Calculated properties

- Fm-3m LaBi(100) on Fm-3m Li3Sb(110), fit 2: r2SCAN+rVV10 (remark: this method failed a lab check: work of separation) work of separation 0.647 J/m²
- cubic La2O3 (110) covered by ThO2 (110): r2SCAN+rVV10 with HSE06 band edges valence offset (film less substrate) -0.124 eV, conduction offset (film less substrate) 0.997 eV
- Fm-3m Cu(111) on C2/c Ta2O5(110): r2SCAN+rVV10 shortest distance across 2.02 Å, interface dipole 0.418 eV
- Mo (110) on VC (001): r2SCAN+rVV10 work of separation 4.23 J/m², work of adhesion (at most twice the metal's surface energy) 4.23 J/m², contact angle 75.3 degrees, spacing 1.46 Å
- Tm (0001)/AlN (0001)B, fit 2: r2SCAN+rVV10 shortest distance across 2.40 Å, interface dipole 1.07 eV
- Na2Se (110) covered by hexagonal CdSe (11-20), fit 3: r2SCAN+rVV10 with HSE06 band edges valence offset (film less substrate) 0.186 eV, conduction offset (film less substrate) -1.30 eV
- RuAl (110)/KI (100): r2SCAN+rVV10 shortest distance across 2.90 Å, interface dipole 2.15 eV
- fcc Co (100)/WP2 (010): r2SCAN+rVV10 work of separation 2.78 J/m², shortest distance across 2.19 Å, contact potential -0.530 eV